First-principles data

amorphous ternary oxide containing gallium and zinc in a mole ratio of 2 to 1, O atom (bonded to 1 Ga and 3 Zn; 3.39 Å from the defect) at an O vacancy (charge 0; the missing O was bonded to 3 Ga; nearest metals Ga at 1.4 Å, Ga at 2.2 Å, Ga at 2.8 Å, Zn at 3.3 Å and Ga at 3.3 Å); r²SCAN (remark: not checked against measurements; a learned potential made the glass; with the core hole its sign may differ); initial-state oxygen 1s core-electron binding energy minus its mean value in the film without defects: 0.22 eV; initial-state oxygen 1s core-electron binding energy minus that of the same atom without the defect: -0.19 eV
amorphous ternary oxide containing gallium and zinc in a mole ratio of 5 to 1, O atom (bonded to 3 Ga; 3.60 Å from the defect) at an O vacancy (charge 0; the missing O was bonded to 3 Ga and 1 Zn; nearest metals Ga at 1.6 Å, Ga at 1.8 Å, Ga at 2.1 Å, Zn at 2.7 Å and Ga at 3.5 Å); r²SCAN (remark: not checked against measurements; a learned potential made the glass; with the core hole its sign may differ); initial-state oxygen 1s core-electron binding energy minus its mean value in the film without defects: -0.05 eV; initial-state oxygen 1s core-electron binding energy minus that of the same atom without the defect: 0.05 eV
amorphous ternary oxide containing gallium and zinc in a mole ratio of 1 to 1, O atom (bonded to 1 Ga and 3 Zn; 3.93 Å from the defect) at an O vacancy holding two H (charge +2; as one H on metal and a hydroxyl; the missing O was bonded to 2 Ga and 1 Zn; nearest metals Ga at 1.8 Å, Zn at 2.2 Å, Ga at 2.9 Å, Zn at 3.1 Å and Ga at 3.2 Å); r²SCAN (remark: not checked against measurements; a learned potential made the glass; without the cell's charged background, about 0.2 eV higher per unit of positive charge; with the core hole its sign may differ); initial-state oxygen 1s core-electron binding energy minus its mean value in the film without defects: 0.20 eV; initial-state oxygen 1s core-electron binding energy minus that of the same atom without the defect: 0.04 eV
amorphous InGaZnO4 cooled from the melt at 3 K/ps, O atom (bonded to 1 In, 1 Ga and 1 Zn; 2.64 Å from the defect) at interstitial H (charge -1; as a hydroxyl; nearest metals Ga at 2.4 Å, Ga at 2.4 Å, Zn at 2.6 Å, Ga at 3.2 Å and Ga at 3.3 Å); r²SCAN (remark: not checked against measurements; a learned potential made the glass; it may ionize in a larger cell; metals trap two of the electrons, and in HSE06 such forms are almost never as stable as charge +1; without the cell's charged background, about 0.2 eV higher per unit of positive charge; with the core hole its sign may differ); initial-state oxygen 1s core-electron binding energy minus its mean value in the film without defects: 0.15 eV; initial-state oxygen 1s core-electron binding energy minus that of the same atom without the defect: 0.02 eV
amorphous ternary oxide containing indium and zinc in a mole ratio of 1 to 2, O atom (bonded to 2 In and 2 Zn; 3.99 Å from the defect) at interstitial H (charge +1; as a hydroxyl; nearest metals Zn at 2.5 Å, Zn at 2.6 Å, Zn at 2.6 Å, Zn at 2.7 Å and Zn at 2.9 Å); r²SCAN (remark: not checked against measurements; a learned potential made the glass; without the cell's charged background, about 0.2 eV higher per unit of positive charge; with the core hole its sign may differ); initial-state oxygen 1s core-electron binding energy minus its mean value in the film without defects: -0.13 eV; initial-state oxygen 1s core-electron binding energy minus that of the same atom without the defect: 0.00 eV
amorphous 1:4:1 indium-gallium-zinc oxide, O atom (bonded to 3 Ga; 3.17 Å from the defect) at interstitial H (charge -1; as a hydroxyl; nearest metals Ga at 2.4 Å, Zn at 2.4 Å, Ga at 2.5 Å, Ga at 2.5 Å and In at 2.8 Å); r²SCAN (remark: not checked against measurements; a learned potential made the glass; metals trap two of the electrons, and in HSE06 such forms are almost never as stable as charge +1; without the cell's charged background, about 0.2 eV higher per unit of positive charge; with the core hole its sign may differ); initial-state oxygen 1s core-electron binding energy minus its mean value in the film without defects: 0.15 eV; initial-state oxygen 1s core-electron binding energy minus that of the same atom without the defect: -0.03 eV
amorphous Ga-Zn oxide (Ga:Zn = 1:2), O atom (bonded to 3 Ga; 3.24 Å from the defect) at interstitial H (charge -1; as a hydroxyl; nearest metals Ga at 2.3 Å, Ga at 2.5 Å, Ga at 2.5 Å, Zn at 3.0 Å and Zn at 3.5 Å); r²SCAN (remark: not checked against measurements; a learned potential made the glass; metals trap two of the electrons, and in HSE06 such forms are almost never as stable as charge +1; without the cell's charged background, about 0.2 eV higher per unit of positive charge; with the core hole its sign may differ); initial-state oxygen 1s core-electron binding energy minus its mean value in the film without defects: 0.65 eV; initial-state oxygen 1s core-electron binding energy minus that of the same atom without the defect: -0.15 eV
amorphous 1:3:2 indium-gallium-zinc oxide, O atom (bonded to 2 In and 1 Zn; 3.26 Å from the defect) at an O vacancy (charge 0; the missing O was bonded to 1 In and 2 Zn; nearest metals Zn at 1.8 Å, In at 1.8 Å, Zn at 1.8 Å, In at 3.4 Å and In at 3.4 Å); r²SCAN (remark: not checked against measurements; a learned potential made the glass; with the core hole its sign may differ); initial-state oxygen 1s core-electron binding energy minus its mean value in the film without defects: -0.17 eV; initial-state oxygen 1s core-electron binding energy minus that of the same atom without the defect: 0.06 eV